When TaZrCu (I4mm) is calculated with MACE-MPA-0 (machine-learned potential), the lowest q = 0 optical phonon frequency ν<sub>opt</sub> (minus sign if imaginary) is 91.36 1/cm.
When MoSeTe (P-3m1) ((0001) in-plane biaxial strain of +3%) is calculated with PBE+D3(BJ), the a-axis lattice constant is 3.488 Å, the c-axis lattice parameter is 13.06 Å, the D<sub>calc</sub> is 7.304 g/cm^3, the average nearest-neighbor distance is 2.618 Å, the shortest Te nearest-neighbour distance is 2.724 Å and the maximum distance from Te to its first-shell neighbors is 2.724 Å.
When Hg<sub>3</sub>B<sub>2</sub>Ge<sub>3</sub>C<sub>2</sub> (P-6m2) is calculated with DFT-PBEsol, the D<sub>calc</sub> is 8.857 g/cm^3, the average nearest-neighbor distance is 2.189 Å and the a-axis lattice constant is 3.550 Å.
We ran PET-MAD-S 1.6 (machine-learned potential) on δ-TiH<sub>2</sub> (+1.2% strain applied along the [111] axis) and found that its E<sub>strained</sub> − E<sub>unstrained</sub> is 0.367 meV atom⁻¹ and its uniaxial stress (tension positive) is 1.377 GPa.